According to WC, Sr2ZrTaO6 (#225) has a mean density of states in a window of roughly ±0.2 eV centred on EF of 0.193 states/eV per atom. At the r²SCAN level, MgYRh2Ga2 (#164) shows a mean density of states in a window of roughly ±0.2 eV centred on EF of 0.311 states/eV per atom, a VRH shear modulus G of 55.52 GPa, a polycrystalline Young's modulus (Hill) of 142.3 GPa, a C11 of 220.9 GPa, a C12 of 87.66 GPa and a C13 of 63.21 GPa. At the TM level, LaPtAsO (#129) shows a mean density of states in a window of roughly ±0.2 eV centred on EF of 0.385 states/eV per atom. According to WC, Ti2W2AgCu5 (P4mm) has a mean density of states in a window of roughly ±0.2 eV centred on EF of 0.548 states/eV per atom, a spin polarization near EF of -1.69 % and a maximum atom-resolved spin moment of 0.217 Bohr magnetons. According to GGA-PBEsol, D019 Ti3Sn (#194) (+1.5% uniaxial strain along [0001]) (remark: doubtful: the average over energy may be far from the value at the Fermi level itself, and can even change the other way) has a mean density of states in a window of roughly ±0.2 eV centred on EF of 1.092 states/eV per atom. At the OFR2 level, Nb2VNi (#40) shows a mean density of states in a window of roughly ±0.2 eV centred on EF of 1.343 states/eV per atom. According to r²SCAN, Zn4NiAgGa2 (P4/mmm) has a mean density of states in a window of roughly ±0.2 eV centred on EF of 0.330 states/eV per atom. According to HSE06+D3(BJ), ordered Ga0.5Al0.5As (#186) (remark: doubtful) has a mean density of states in a window of roughly ±0.2 eV centred on EF of 0.037 states/eV per atom. According to GGA-PBEsol, Hf2SiGe (Pmmm) has a mean density of states in a window of roughly ±0.2 eV centred on EF of 0.444 states/eV per atom and an average band velocity magnitude at EF of 4.658 10⁵ m/s. At the HSE level, Nb5Ta (#189) shows a mean density of states in a window of roughly ±0.2 eV centred on EF of 1.071 states/eV per atom. At the WC level, Au7Co (#225) (on the lattice of Ir7Co) shows a mean density of states in a window of roughly ±0.2 eV centred on EF of 0.828 states/eV per atom, a spin polarization near EF of -63.38 % and a maximum atom-resolved spin moment of 1.279 Bohr magnetons. At the r2SCAN-L level, TaSb (P213) (on the lattice of ScSb) shows a mean density of states in a window of roughly ±0.2 eV centred on EF of 1.090 states/eV per atom. At the TPSS level, Ir2Ni2Ge3Si (#6) shows a mean density of states in a window of roughly ±0.2 eV centred on EF of 0.256 states/eV per atom. At the r²SCAN level, Ru4NiAl5 (#12) (+3% uniaxial strain along [010], other dimensions held) shows a mean density of states in a window of roughly ±0.2 eV centred on EF of 0.446 states/eV per atom, a strain energy per atom of 13.01 meV per atom and a σ (uniaxial, tension positive) of 10.35 GPa. According to GGA-PBEsol, NiGeO3 (Cmcm) has a mean density of states in a window of roughly ±0.2 eV centred on EF of 0.087 states/eV per atom, a spin polarization near EF of -99.99 % and a maximum atom-resolved spin moment of 1.530 Bohr magnetons. According to rVV10, ordered Zr0.5Ti0.5Se2 (#10) (-2% uniaxial strain along [010]) has a mean density of states in a window of roughly ±0.2 eV centred on EF of 0.218 states/eV per atom, a strain energy per atom of 3.037 meV per atom and a σ (uniaxial, tension positive) of -1.940 GPa. At the GGA-PBEsol level, Al3Te4 (C2/m) shows a mean density of states in a window of roughly ±0.2 eV centred on EF of 0.229 states/eV per atom. According to GGA-PBEsol, UFeS3 (Cmcm) (+2.4% uniaxial strain along [001], other dimensions held) has a mean density of states in a window of roughly ±0.2 eV centred on EF of 1.431 states/eV per atom, a spin polarization near EF of 88.21 %, a maximum atom-resolved spin moment of 1.689 Bohr magnetons, a strain energy per atom of 6.605 meV per atom and a σ (uniaxial, tension positive) of 5.148 GPa. At the SCAN+rVV10 level, UFe3B2 (P6/mmm) (+3% biaxial strain in the (0001) plane) shows a mean density of states in a window of roughly ±0.2 eV centred on EF of 0.707 states/eV per atom, a strain energy per atom of 31.74 meV per atom and a mean in-plane stress (negative in compression) of 16.60 GPa. According to r²SCAN, Ti2Ni4ZnAl (#164) has a mean density of states in a window of roughly ±0.2 eV centred on EF of 0.758 states/eV per atom, a VRH shear modulus G of 55.42 GPa, a polycrystalline Young's modulus (Hill) of 149.9 GPa, a C11 of 264.6 GPa, a C12 of 128.4 GPa and a C13 of 116.3 GPa. At the GGA-PBEsol level, Fe2Pd3Ni3 (#6) shows a mean density of states in a window of roughly ±0.2 eV centred on EF of 1.042 states/eV per atom, a spin polarization near EF of -63.75 % and a maximum atom-resolved spin moment of 2.755 Bohr magnetons. At the SOGGA level, PdNiInSn (P4mm) shows a mean density of states in a window of roughly ±0.2 eV centred on EF of 0.373 states/eV per atom and an average band velocity magnitude at EF of 6.575 10⁵ m/s. According to DFT-LDA, LiMgAl4 (#216) (remark: doubtful) has a mean density of states in a window of roughly ±0.2 eV centred on EF of 0.563 states/eV per atom. According to GGA-PBEsol, Au5Pt (P-62m) has a mean density of states in a window of roughly ±0.2 eV centred on EF of 0.333 states/eV per atom. According to TM, CrPt4Ni3 (I4/mmm) (-1.2% uniaxial strain along [001]) has a mean density of states in a window of roughly ±0.2 eV centred on EF of 1.139 states/eV per atom, a spin polarization near EF of -15.01 % and a maximum atom-resolved spin moment of 2.297 Bohr magnetons. According to r2SCAN+D3(BJ), HfZrVS6 (#146) (on the lattice of HfZrVSe6) has a mean density of states in a window of roughly ±0.2 eV centred on EF of 0.427 states/eV per atom, a spin polarization near EF of 93.37 % and a maximum atom-resolved spin moment of 1.238 Bohr magnetons. According to r²SCAN, UBC (Cmcm) (+2.4% biaxial strain in the (001) plane, other dimensions held) has a mean density of states in a window of roughly ±0.2 eV centred on EF of 1.260 states/eV per atom, a strain energy per atom of 23.46 meV per atom and a mean in-plane stress (negative in compression) of 12.29 GPa. According to GGA-PBEsol, V3Ta2Al (#123) has a mean density of states in a window of roughly ±0.2 eV centred on EF of 0.957 states/eV per atom. At the GGA-PBEsol level, Hf2Ti2IrCu (P4/mmm) (-3.6% biaxial strain in the (001) plane, other dimensions held) shows a mean density of states in a window of roughly ±0.2 eV centred on EF of 0.465 states/eV per atom, a strain energy per atom of 54.64 meV per atom and a mean in-plane stress (negative in compression) of -15.20 GPa. According to mBEEF, gamma-MoC (-0.75% biaxial strain in the (0001) plane) has a mean density of states in a window of roughly ±0.2 eV centred on EF of 0.195 states/eV per atom, an average band velocity magnitude at EF of 5.909 10⁵ m/s, a strain energy per atom of 3.009 meV per atom and a mean in-plane stress (negative in compression) of -6.258 GPa. At the r²SCAN level, Zr4RuAu (P4/mmm) shows a mean density of states in a window of roughly ±0.2 eV centred on EF of 0.543 states/eV per atom. According to r2SCAN+SOC, In3As2Sb (#71) has a mean density of states in a window of roughly ±0.2 eV centred on EF of 0.515 states/eV per atom.